Calculated properties

When the reaction O-SiH3* + glycol → O-SiH2(OCH2CH2OH)* + H2 (co-reactant's ligand exchange; following O-H* + SiH3(NiPr2) → O-SiH3* + HNiPr2; the grafted Si is bonded to one O of the surface) on α-cristobalite SiO2(101) surface with 4.9 single silanol groups/nm² (A_cell = 1.63 nm²) is calculated with RPBE//r2SCAN+rVV10 (remark: not checked against measurements), the ΔE_ads of the pre-reaction complex (negative when bound) is -0.23 eV, the reaction energy from separated reactants to separated products is -0.93 eV, the E_rxn at the preferred site among those considered (non-interacting reactants to non-interacting products) is -0.85 eV, the net energy change for adsorption plus surface reaction, starting from separated reactants and excluding product desorption is -0.91 eV and the ΔE_des (gaseous product) is -0.02 eV.

We ran RPBE//r2SCAN+rVV10 on the etch step (*Si)GeH2Cl + H2O(g) → *SiH + GeH2Cl(OH)(g) (H2O breaking the last Ge-Si back bond) on Si(111), with one H on each top Si atom (1.15 nm² cell) (remark: not checked against measurements) and found that its ΔE_ads prior to reaction (< 0 when bound) is -0.03 eV, its reaction energy from separated reactants to separated products is -0.03 eV, its energy of reaction from infinitely separated reactants to surface-bound products prior to desorption is 0.09 eV and its E_des of the gaseous product is -0.12 eV.

We ran rev-vdW-DF2//r2SCAN+rVV10 on the etch step (*Ge)GeCl3 + Br(g) → *Ge• + GeBrCl3(g) (Br• breaking the last Ge-Ge back bond; once the site has reacted with 2 Cl2) on germanium (100)-(2×1) with a single chlorine on each dimer atom (1.28 nm² slab cell) (remark: not checked against measurements; includes the strain of a crowded layer; without the halogen atom's spin-orbit coupling) and found that its ΔE_ads before reaction (negative if bound) is -0.36 eV, its reaction energy from the separated reactants to the separated products is -2.66 eV and its energy change from the separated reactants to the products as adsorbed, desorption not included is -2.98 eV.